Calculated properties

At the r²SCAN+rVV10 level, a-S84Ge16 (remark: a learned potential made the glass) shows a harmonic heat capacity (500 K) of 0.614 J/(g K) and a harmonic heat capacity (600 K) of 0.624 J/(g K).
According to r²SCAN+rVV10, a-Se93Ge7 (remark: a learned potential made the glass) has a harmonic heat capacity (500 K) of 0.312 J/(g K) and a harmonic heat capacity (600 K) of 0.314 J/(g K).
According to r²SCAN+rVV10, a-Si0.87Al0.13O1.77N0.11 (remark: a learned potential made the glass) has a harmonic heat capacity (100 K) of 0.250 J/(g K), a harmonic heat capacity (150 K) of 0.404 J/(g K), a harmonic heat capacity (200 K) of 0.534 J/(g K), a harmonic heat capacity (250 K) of 0.644 J/(g K), a harmonic heat capacity (300 K) of 0.737 J/(g K) and a harmonic heat capacity (400 K) of 0.878 J/(g K).
According to r²SCAN+rVV10, a-ZnO-GeO2-WO3 (molar ratio 50:30:20) (remark: a learned potential made the glass) has a harmonic heat capacity (500 K) of 0.500 J/(g K) and a harmonic heat capacity (600 K) of 0.518 J/(g K).
At the r²SCAN+rVV10 level, a-TiO2-Nb2O5-La2O3 (molar ratio 69.3:24.2:6.5) (remark: a learned potential made the glass) shows a harmonic heat capacity (500 K) of 0.640 J/(g K) and a harmonic heat capacity (600 K) of 0.663 J/(g K).
At the r²SCAN+rVV10 level, a-SiO2-Y2O3-Al2O3 (molar ratio 66.7:21.3:12) (remark: a learned potential made the glass) shows a harmonic heat capacity (100 K) of 0.226 J/(g K), a harmonic heat capacity (150 K) of 0.351 J/(g K), a harmonic heat capacity (200 K) of 0.453 J/(g K), a harmonic heat capacity (250 K) of 0.534 J/(g K), a harmonic heat capacity (300 K) of 0.599 J/(g K) and a harmonic heat capacity (400 K) of 0.693 J/(g K).
According to r²SCAN+rVV10, a-In2O3-Ga2O3-MgO-ZnO (molar ratio 41.2:26.9:20.2:11.8) (remark: a learned potential made the glass) has a harmonic heat capacity (500 K) of 0.499 J/(g K) and a harmonic heat capacity (600 K) of 0.514 J/(g K).
According to r²SCAN, amorphous Co78Si11Zr11 alloy (remark: a learned potential made the glass) has a harmonic heat capacity (500 K) of 0.409 J/(g K) and a harmonic heat capacity (600 K) of 0.413 J/(g K).
According to r²SCAN+rVV10, a-Al0.53Y0.47O0.77N0.49 (remark: a learned potential made the glass) has a harmonic heat capacity (500 K) of 0.651 J/(g K) and a harmonic heat capacity (600 K) of 0.677 J/(g K).
According to r²SCAN+rVV10, a-Se47Te30Ge23 (remark: a learned potential made the glass) has a harmonic heat capacity (500 K) of 0.266 J/(g K) and a harmonic heat capacity (600 K) of 0.268 J/(g K).
According to r²SCAN+rVV10, a-Al0.47B0.34Si0.19O1.48N0.08 (remark: a learned potential made the glass) has a harmonic heat capacity (500 K) of 1.06 J/(g K) and a harmonic heat capacity (600 K) of 1.14 J/(g K).
According to r²SCAN+rVV10, a-SiO2-MgO-Al2O3-ZrO2 (molar ratio 50.3:24:9.3:16.4) (remark: a learned potential made the glass) has a harmonic heat capacity (100 K) of 0.242 J/(g K), a harmonic heat capacity (150 K) of 0.389 J/(g K), a harmonic heat capacity (200 K) of 0.511 J/(g K), a harmonic heat capacity (250 K) of 0.609 J/(g K), a harmonic heat capacity (300 K) of 0.687 J/(g K) and a harmonic heat capacity (400 K) of 0.799 J/(g K).